Calculations on a dilute solid solution of copper in Hf2C (Fd-3m, cubic) with r²SCAN (remark: it replaces C; with a chemical potential of -2.32 eV for the replaced atom) yield a heat of solution from its element of 2.74 eV.